Computed values

platinum ad-atom on a free-standing GaS sheet one layer thick by r²SCAN+rVV10 => q at EF = E_VBM + Eg/2 0.00 e
hydrogen transfer to the surface (SiH2Cl2* → SiHCl2* + H*) on Si-terminated C54-TiSi2(111) with an initial I adatom density of 5.9 nm⁻², 1.36 nm² cell by harmonic transition-state theory on RPBE//rev-vdW-DF2 (remark: the layer has a lower arrangement that the search missed; the surface itself rearranges; counts from the reactant's rearranged layer; the top may be too high, as its layer is in a higher form than the reactant's) => log10 of the probability of reaction per impinging gas molecule at 300 °C, provided the layer does not block it -19.9
ZnTe (F-43m) with Ga on 1.56% of the Zn sites (2.8×10²⁰ cm⁻³), periodic array of neutral dopants, at the undoped r2SCAN+rVV10 lattice, no spin-orbit coupling by TASK on r²SCAN geometries (remark: not checked against measurements) => scattering potential of the dopant for conduction electrons (product of cell volume and r.m.s. matrix element, wave vector change 0.90 Å⁻¹, 0.42 eV from the band edge) 75 eV Å³
gas-phase ligand exchange MoO2(acac)2 + SiH3N(CH3)2 → MoO2(N(CH3)2)(acac) + SiH3OC(CH3)(CHC(CH3)(O)), acac: acetylacetonate by ωB97M-V//ωB97X-D3(BJ) (remark: not checked against measurements) => ΔrH(298 K) 54.5 kJ mol⁻¹, reaction Gibbs energy ΔrG at 100 °C and 1 bar 49.6 kJ mol⁻¹, reaction Gibbs energy ΔrG at 200 °C and 1 bar 48.5 kJ mol⁻¹, reaction Gibbs energy ΔrG at 300 °C and 1 bar 47.5 kJ mol⁻¹, reaction Gibbs energy ΔrG at 400 °C and 1 bar 46.5 kJ mol⁻¹
amorphous InGaZnO4 (cooled at 270 K/ps), O atom (bonded to 2 In and 1 Ga; 2.35 Å from the defect) at interstitial H (charge +1; as a hydroxyl; nearest metals Ga at 2.4 Å, Zn at 2.5 Å, Ga at 3.2 Å, Ga at 3.3 Å and In at 3.4 Å) by r2SCAN (remark: not checked against measurements; a learned potential made the glass; without the cell's charged background, about 0.2 eV higher per unit of positive charge; with the core hole its sign may differ) => initial-state oxygen 1s core-electron binding energy minus its mean value in the film without defects 0.02 eV, initial-state ΔBE(O 1s) vs. the same atom without the defect 0.12 eV
H-covered Ge(001)-2×1, reaction H* + H* → H2(g) (recombinative desorption) at facing atoms of two dimer rows (Ge-H and Sn-H), 2.56 nm² cell by r²SCAN+rVV10 (remark: not checked against measurements) => ΔE_rxn (separated products) 1.34 eV, pre-desorption reaction energy (to adsorbed products) 1.31 eV, desorption energy of the gaseous product 0.03 eV
dried amorphous SiO2, with strained, exposed Si and 1.4 free OH per nm², reaction O-H* + InMe3 → O-InMe2* + CH4 (first ligand exchange), 1.45 nm² cell by HSE06-D3(BJ)//r²SCAN+rVV10 with a CCSD(T) cluster correction (remark: r2SCAN+rVV10 missed its lab check on barriers; may bind too strongly, as part of the slab is held; one patch of a glass that a learned potential made) => forward barrier from the adsorbed state 0.67 eV, overall barrier for reaction and desorption, taken as the largest uphill energy difference from any earlier to any later state 0.67 eV
initially bare amorphous HfO2 surface with O replaced by 2 Cl (7.5 per nm²), recoil ejection of HfCl3 from the surface, kick along the outward normal to the group HfCl3 as a whole, which has 3 Hf-Cl bonds to the surface and whose Hf lies 1.39 Å below the highest atom, 1.19 nm² cell at 0 K, one trajectory after a recoil of 4.456 eV, the departing fragment being the kicked atoms with any ligands that hung on them, less any that have broken away by r²SCAN molecular dynamics (remark: a learned potential made the glass) => maximum restoring force on the departing fragment 1.31 eV/Å, rise of the departing fragment at the greatest force 0.69 Å
association complex formed by NbH3Cl2 and AlH3 in the gas phase before they exchange ligands to yield NbH4Cl and AlH2Cl, singlet by ωB97X-D3(BJ) => d(Nb–Cl) for the bond broken by the reaction 2.27 Å, niobium-chlorine bond order from Mayer analysis for the bond that the reaction breaks 1.13, d(Al–H) for the bond broken by the reaction 1.71 Å, aluminum-hydrogen bond order from Mayer analysis for the bond that the reaction breaks 0.43, Nb–H separation for the bond created by the reaction 1.86 Å, Nb-H MBO (bond formed on reaction) 0.51
a shorted capacitor of wurtzite Al0.67Sc0.33N (0001) between Mo(110) electrodes, 8 cation planes thick, ordered alloy with zigzag chains of the rarer cation, bcc Mo strained to fit the film, single domain, with Ti in place of the metal of the electrode's first plane at its top interface, polarized toward the top interface, planes counted from the interface that the polarization points away from by r²SCAN+rVV10 (remark: not checked against measurements; an interface reacted) => electronic density of states D(EF) in cation layer 7 0.017 per eV per cation, electronic density of states D(EF) in cation layer 8 0.077 per eV per cation
gaseous BCpMe2, name: (cyclopentadienyl)dimethylborane by binary-encounter-Bethe (BEB) theory on G0W0 levels//ωB97X-D3(BJ) (remark: not checked against measurements) => total electron-impact ionization cross section at 10 eV 0.319 Å², total electron-impact ionization cross section at 12 eV 1.09 Å², total electron-impact ionization cross section at 15 eV 3.26 Å², total electron-impact ionization cross section at 20 eV 7.96 Å², total electron-impact ionization cross section at 30 eV 14.7 Å², total electron-impact ionization cross section at 50 eV 20.0 Å²
RuSi (Pm-3m), interstitial Br, most stable site, Br taken from Br2 gas by PBEsol on rescaled r²SCAN geometries (remark: not checked against measurements; the small cell strains the interstitial, raising its energy) => solution energy without ZPE correction 10.28 eV, zero-point-corrected dissolution energy (zero-point term from r²SCAN) 10.32 eV
adsorbate-free Cu(100), Sn atom (in C6H18N3Sn; bonded to 3 N, and to 2 Cu of the surface) of reacted Sn(NMe2)4 (split into C6H18N3Sn (on Cu) and C2H6N (on Cu)), coverage 0.99 per nm² by PBEsol ΔSCF on r²SCAN+rVV10 geometries (remark: not checked against measurements; other products may be lower) => core-level Sn 3d5/2 binding-energy shift (relative to Sn bonded to 4 N in gaseous Sn(NMe2)4, after adding the adsorbate-free surface's work function) -1.32 eV
the reaction CH3CH* → CH3* + CH* on Al/Cu-terminated θ-CuAl2(101) by r²SCAN+rVV10//rev-vdW-DF2 (remark: the same calculation in rev-vdW-DF2 missed its lab check; the surface itself rearranges) => activation barrier relative to the adsorbed reactant 1.74 eV
wurtzite AlN (P6_3mc), Al self-interstitial, net spin 1 μB at charge 0 and 0 μB at charge -1, in a metastable form at charge -1 by DD-r²SCAN => (-/0) defect level above the top of the valence band 5.93 eV, (-/0) defect level below the bottom of the conduction band 0.72 eV
zinc-blende InP (F-43m), Se on P's site next to interstitial H, charge 0, atom: P with 4 In at 2.53 to 2.57 Å, 3.1 Å from the defect by r²SCAN ΔSCF (remark: such values missed their lab check, which had only other elements; one k-point can split like atoms by about 0.3 eV) => P 2p core-level shift relative to the perfect crystal -0.15 eV, initial-state term of ΔEB(P 2p) (defective minus perfect crystal) -0.15 eV, final-state contribution to the P 2p core-level shift relative to the perfect crystal 0.00 eV
TiB2 (P6/mmm), AlB2-type structure, in shear on (0001) along [2-1-10], other stresses relaxed by r2SCAN => stored elastic energy under 21% shear deformation 270.5 meV atom⁻¹, stored elastic energy under 24.5% shear deformation 351.7 meV atom⁻¹, stored elastic energy under 28% shear deformation 436.8 meV atom⁻¹, stored elastic energy under 31.5% shear deformation 522.8 meV atom⁻¹, stored elastic energy under 35% shear deformation 607.5 meV atom⁻¹, stored elastic energy under 38.5% shear deformation 689.5 meV atom⁻¹
MgZn7Se8 (F-43m), I incorporated on the Se sublattice, an ordered alloy, on the 16e site with 4 Zn neighbours at a mean 2.47 Å, with the pure elements as reservoirs by rev-vdW-DF2 with HSE06 band edges (remark: not converged with the cell's size; not checked against measurements) => energy of defect formation with the Fermi level at the gap centre 0.75 eV, lowest-formation-energy charge state at midgap 1 e
nickel at the Σ11 (332)[1-10] symmetric tilt boundary of body-centered cubic Mo, one solute atom per 0.93 nm² by r2SCAN (remark: only its sign was checked against measurements) => Rice-Wang strengthening energy per solute atom (positive = strengthening, negative = embrittling), solute in its most stable site on either fracture surface 0.23 eV, work of separation with solute minus that without, per area (solute at the most stable site of either fracture surface) 0.04 J m-2
non-crystalline In-Ga oxide of metal composition In:Ga = 1:5, O atom (neighbours Ga at 1.84 Å (which has 4 O), Ga at 1.89 Å (3 O), In at 2.48 Å (6 O); 2.78 Å from the defect) at interstitial H (charge -1; as H on metal; nearest metals Ga at 1.6 Å, Ga at 2.9 Å, In at 3.4 Å, In at 3.4 Å and Ga at 3.5 Å) by r²SCAN ΔSCF (remark: not checked against measurements; a learned potential made the glass; usually not the lowest form at this charge; without the cell's charged background, about 0.2 eV higher per unit of positive charge) => O 1s core-level binding energy shift relative to the O average in the defect-free film -0.25 eV
zinc-blende GaAs (F-43m), C on As's site next to Ga on As's site, in its lowest form at each charge by DD-r²SCAN (remark: the spin is unsure) => relaxation volume in charge state 0 -18.1 Å^3, biaxial strain coefficient of the defect formation energy ((001) plane, tensile positive), lowest value over all orientations, charge state 0 73 meV/%, biaxial strain coefficient of the defect formation energy ((001) plane, tensile positive), highest value over all orientations, charge state 0 130 meV/%, lowest slope of formation energy vs. tensile strain among defect orientations, uniaxial stress along [110], charge 0 3 meV/%, maximum ∂E_form/∂ε over orientations, uniaxial tension along [110] with lateral relaxation, charge state 0 85 meV/%
reaction AlI3* → AlI2* + I* on Al-terminated γ-TiAl(110) precovered with 8.8 CH3 per nm², 1.37 nm² cell by rev-vdW-DF2 (remark: this method missed its lab check on clean surfaces' barriers; the layer has a lower arrangement that the search missed; the barrier may be too high, as the path starts above the reactants' lowest state; the saddle has no imaginary mode on a rigid slab; the surface itself rearranges; the search may have missed a lower arrangement of the layer; may include a further rebuilding of the surface; the layer is metastable) => ETS relative to the gas-phase reactant -0.31 eV
O-transfer step from adsorbed CF3C(O)O to the Ir(100) surface, CF3C(O)O* → CF3CO* + O* by r²SCAN+rVV10//rev-vdW-DF2 (remark: not checked against measurements) => ΔrE for separately adsorbed species -0.27 eV
Ge-I, Bi–S complex (Bi_Ge–S_Ge), at the measured lattice, charge 0, spin 1/2, about Cs symmetry, nucleus: S with 3 Ge at 2.31 to 2.67 Å, part of the defect, 2.67 Å from the atom with the most spin by HSE06 (remark: this charge is never the stable one; sensitive to the k-mesh) => ³³S nuclear quadrupole coupling constant 22.9 MHz, asymmetry parameter of the electric-field-gradient (EFG) tensor 0.71, ∫(ρ↑ − ρ↓) dV over the atom's Voronoi cell 0.128 electrons, site-projected net spin of s character (PAW sphere) 0.018 electrons, p-orbital spin population in the atom's PAW sphere 0.065 electrons, d-projected spin magnetization within the atom's PAW sphere 0.005 electrons
initially bare Au(111), after adsorbing 20.6 O per nm², reaction 1/2 O2(g) → O(surface), 0.87 nm² cell by rev-vdW-DF2//r²SCAN+rVV10 (remark: r2SCAN+rVV10 missed its lab check; a rebuilt layer, which a real surface needn't reach) => ΔEr averaged over coverage from 0 to this value -0.17 eV, coverage-averaged reaction energy, 13.7 nm⁻² → this coverage -0.25 eV
non-crystalline In-Zn oxide of metal composition In:Zn = 1:1, O atom (bonded to 3 In and 1 Zn; 3.03 Å from the defect) at an O vacancy (charge +2; the missing O was bonded to 2 In and 2 Zn; nearest metals Zn at 2.1 Å, In at 2.3 Å, Zn at 2.5 Å, In at 3.0 Å and In at 3.6 Å) by LAK on r²SCAN geometries (remark: such values missed their lab check; a learned potential made the glass; includes a lasting rearrangement of the glass) => C_Q (e²qQ/h) of ¹⁷O 1.90 MHz
Cl/Si0.5Ge0.5(100)-p(2×2) (buckled dimers) at 3.3 Cl nm⁻², from the clean surface, 1.23 nm² cell by rev-vdW-DF2//r²SCAN+rVV10 (remark: one random arrangement of the alloy; r2SCAN+rVV10 missed its lab check on level shifts) => E_vac(modified) − E_vac(unmodified), each relative to the potential deep in the slab 0.64 eV
gas-phase dissociative electron attachment e⁻ + P(OH)(OiPr)2 → P(OiPr)2 + OH⁻ by ωB97M-V//ωB97X-D3(BJ) (remark: not checked against measurements) => thermochemical reaction threshold ΔE(0 K) 2.78 eV
H/Si(100)-(2×1) at 1 ML coverage (one H on each dimerized Si), band of the bend of SiH bonded to three Si (12 modes per cell) at the reacting site before the step Si-H* + Ru(EtCp)(dmpd) → Si-Ru(EtCp)* + Hdmpd (dmpd = 2,4-dimethylpentadienyl), 1.2 nm² cell by r²SCAN+rVV10 => mean harmonic wavenumber weighted by IR intensity 622 cm^-1, vibrational wavenumber in the harmonic approximation with hydrogen exchanged for deuterium 457 cm^-1
CH3OH* → CH3O* + H* on Ru(0001) with 1.3 2,3-dimethylbutadiene molecules per nm² preadsorbed, 1.59 nm² cell, dmbd: 2,3-dimethylbutadiene by rev-vdW-DF2 (remark: not checked against measurements) => ΔrE for separately adsorbed species -0.70 eV
AlN (wurtzite), Sr content 25% and Sn content 25% of cation sites, stress-free, one quasi-random Al24Sr12Sn12N48 cell by r2SCAN (remark: the gap is narrow, which makes responses unsure) => static dielectric constant perpendicular to c at fixed strain 11.89, εzz (static, z ∥ c) at constant strain 13.93
amorphous GaF3, ligand transfer F* + SiCl2(CH3)2 → Cl* + SiFCl(CH3)2, which hands Cl to a top Ga atom (originally bonded to 5 F), 1.39 nm² cell by ωB97M-V//r²SCAN+rVV10 (remark: r2SCAN+rVV10 missed its lab check on barriers; a more strongly bound state lies off this path; one site of one small amorphous model) => effective barrier including desorption, defined as the largest rise from any state to a later state 0.41 eV